DFT results

Ruddlesden-Popper Sr3Fe2O6 (space group I4/mmm) (sheared by +3% between the [001] and [110] axes) was studied in PBEsol (remark: not the ground state; without LO-TO splitting), where its highest zone-center phonon equals 562 cm⁻¹.
Within r2SCAN+rVV10, tetragonal Ni2VSi3 (space group P-4m2) is found to have a density of states within about 0.4 eV of the Fermi level of 0.587 states/eV per atom.
Within PBEsol, trigonal Li2RhO2F (space group P-3m1) is found to have a volume of 9.1 Å³ per atom.
Within r²SCAN, Ga3Al3P5As (space group P3m1) is found to have a volume of 20.8 Å³ per atom.
Ni3Ge (space group I4/mmm) was studied in PBEsol, where its resistivity times mean free path, ρλ (in the basal plane) equals 11.77 10⁻¹⁶ Ω m² and its resistivity times mean free path, ρλ (along c) equals 5.536 10⁻¹⁶ Ω m².
Within PBEsol, tetragonal Ba4H4ICl3 (space group I4mm) is found to have a hole mass (harmonic mean over directions) of 1.038 m_e, a shear modulus (Hill average) of 15.34 GPa, a Young's modulus (Hill average) of 39.95 GPa, an elastic constant C11 of 63.31 GPa and an elastic constant C12 of 20.94 GPa.
Within evGW@r2SCAN, BaLaH5 (space group C2/c) is found to have a computed band gap of 3.97 eV.
Within PET-OMAD-S (machine-learned potential), rhombohedral Sc5Al2N7 (space group R-3m) is found to have an elastic constant C44 of 140.2 GPa, a Poisson's ratio (Hill average) of 0.220, a longitudinal speed of sound in a polycrystal of 9.853 km/s, a transverse speed of sound in a polycrystal of 5.907 km/s and an elastic Debye temperature of 893.4 K.
Within r2SCAN+D3(BJ)-ATM, monoclinic GaAl2B2N5 (space group Cm) (sheared by +5.4% between the [001] and [010] axes) is found to have a computed band gap of 3.58 eV.
tetragonal SrHgIn2Ge (space group I4mm) (biaxial ε_∥ = -0.8%, (110) plane) was studied in PET-MAD-S 1.6 (machine-learned potential), where its volume equals 26.0 Å³ per atom.
Within r2SCAN+SOC, orthorhombic TiW6Ga (space group Amm2) (remark: doubtful: the average over energy may be far from the value at the Fermi level itself, and can even change the other way) is found to have a density of states within about 0.2 eV of the Fermi level of 0.534 states/eV per atom.
cubic TiCo3B (space group Pm-3m) (in the unit cell of ZrCo3B) was studied in PBEsol, where its lowest optical phonon at the zone centre (negative if imaginary) equals 115.3 cm⁻¹.